DFT results

* RhBaK<sub>2</sub>O<sub>4</sub> (I-4m2): DFT (r2SCAN) mean Bader atomic volume of potassium 18.0 Å^3, mean Bader atomic volume of barium 24.1 Å^3, mean Bader atomic volume of rhodium 17.8 Å^3, mean Bader atomic volume of oxygen 15.3 Å^3
* ScP<sub>2</sub>Se<sub>6</sub> (R3): r2SCAN+rVV10 mean Bader atomic volume of scandium 10.9 Å^3, mean Bader atomic volume of phosphorus 14.9 Å^3, mean Bader atomic volume of selenium 32.0 Å^3
* Mo<sub>3</sub>RbS<sub>3</sub> (P6<sub>3</sub>/m): DFT (r2SCAN) mean Bader atomic volume of rubidium 28.0 Å^3, mean Bader atomic volume of molybdenum 14.2 Å^3, mean Bader atomic volume of sulfur 29.4 Å^3
* Ni<sub>12</sub>SiB<sub>5</sub> (Immm): DFT (r2SCAN) mean Bader atomic volume of nickel 9.8 Å^3, mean Bader atomic volume of silicon 10.8 Å^3, mean Bader atomic volume of boron 6.8 Å^3
* InTa2S6 (P-3m1): DFT (r2SCAN) mean Bader atomic volume of indium 16.4 Å^3, mean Bader atomic volume of tantalum 12.0 Å^3, mean Bader atomic volume of sulfur 26.0 Å^3
* SnAuAg<sub>6</sub> (Pmm2): DFT (r2SCAN) mean Bader atomic volume of silver 17.3 Å^3, mean Bader atomic volume of gold 20.5 Å^3, mean Bader atomic volume of tin 19.9 Å^3
* Ga<sub>3</sub>Ni<sub>2</sub>Sr (Cmcm): DFT (r2SCAN) mean Bader atomic volume of strontium 18.9 Å^3, mean Bader atomic volume of nickel 14.9 Å^3, mean Bader atomic volume of gallium 17.6 Å^3
* half-Heusler LiInGe (F-43m): DFT (r2SCAN) mean Bader atomic volume of lithium 3.9 Å^3, mean Bader atomic volume of indium 27.1 Å^3, mean Bader atomic volume of germanium 32.1 Å^3
* Al<sub>3</sub>Cr<sub>2</sub>Nb<sub>4</sub>C<sub>3</sub> (C2/c): DFT (r2SCAN) mean Bader atomic volume of niobium 14.3 Å^3, mean Bader atomic volume of chromium 11.5 Å^3, mean Bader atomic volume of aluminum 16.8 Å^3, mean Bader atomic volume of carbon 10.7 Å^3
* In<sub>2</sub>PtBa<sub>6</sub>O (Fm-3m): DFT (r2SCAN) mean Bader atomic volume of barium 32.6 Å^3, mean Bader atomic volume of platinum 36.4 Å^3, mean Bader atomic volume of indium 68.4 Å^3, mean Bader atomic volume of oxygen 16.5 Å^3
* Sc2ZnGa3 (P3m1): DFT (r2SCAN) mean Bader atomic volume of scandium 12.0 Å^3, mean Bader atomic volume of zinc 18.1 Å^3, mean Bader atomic volume of gallium 20.8 Å^3
* La6Ag2C (P21/c): DFT (r2SCAN) mean Bader atomic volume of lanthanum 30.5 Å^3, mean Bader atomic volume of silver 37.0 Å^3, mean Bader atomic volume of carbon 17.7 Å^3
* Ga<sub>5</sub>Co<sub>2</sub>Ti<sub>4</sub> (P2/m): DFT (r2SCAN) mean Bader atomic volume of titanium 10.5 Å^3, mean Bader atomic volume of cobalt 15.0 Å^3, mean Bader atomic volume of gallium 18.3 Å^3
* Mn2Bi3 (R-3c): DFT (r2SCAN) mean Bader atomic volume of manganese 14.9 Å^3, mean Bader atomic volume of bismuth 34.3 Å^3
* RhCoTa<sub>4</sub> (P4/mcc): DFT (r2SCAN) mean Bader atomic volume of tantalum 16.1 Å^3, mean Bader atomic volume of cobalt 14.5 Å^3, mean Bader atomic volume of rhodium 17.8 Å^3
* RhPtF<sub>6</sub> (P-1): DFT (r2SCAN) mean Bader atomic volume of platinum 14.4 Å^3, mean Bader atomic volume of rhodium 11.8 Å^3, mean Bader atomic volume of fluorine 12.2 Å^3